1. Sr2Pt3Zn6, (10-10) film, about 13 Å thick (on the ordered crystal's own axes), with Pd for the outermost Pt: hybrid DFT (HSE06) density of electronic states g(E) within roughly 0.2 eV on either side of the Fermi level 0.361 states/eV per atom
2. (001) Al surface (P4132), 6.9-Å-thick slab: DFT (LDA) density of electronic states g(E) within roughly 0.2 eV on either side of the Fermi level 0.482 states/eV per atom
3. La3CoAl3Si2 (P-62m), (10-10) surface, 18.4 Å film: hybrid DFT (HSE06) density of electronic states g(E) within roughly 0.2 eV on either side of the Fermi level 0.357 states/eV per atom
4. intermetallic Fe6PtPdNi2 (P4mm): DFT-PBEsol density of electronic states g(E) within roughly 0.2 eV on either side of the Fermi level 0.802 states/eV per atom, degree of spin polarisation around EF -44.32 %, highest spin moment of any atom 2.850 μB
5. (100) intermetallic Mn4Co3Ni surface (I4/mmm), 6.0-Å-thick slab: DFT (r2SCAN) density of electronic states g(E) within roughly 0.2 eV on either side of the Fermi level 0.485 states/eV per atom, highest spin moment of any atom 3.769 μB
6. (110) intermetallic Mg3RhCu2 surface (P4/mmm), 4.4-Å-thick slab: DFT (r2SCAN) density of electronic states g(E) within roughly 0.2 eV on either side of the Fermi level 0.531 states/eV per atom
7. CoNi2InSb (P-6m2): optB88-vdW density of electronic states g(E) within roughly 0.2 eV on either side of the Fermi level 0.933 states/eV per atom
8. Hf4NiSi (P4/mcc), (101) surface, 6.0 Å film: DFT (r2SCAN) density of electronic states g(E) within roughly 0.2 eV on either side of the Fermi level 0.964 states/eV per atom